Calculated properties

Crystal, Symmetry, Case, Theory, Surface energy per unit area [J m-2]
Cu3BeTe4, I-42m, (111) surface, r2SCAN+rVV10, 0.56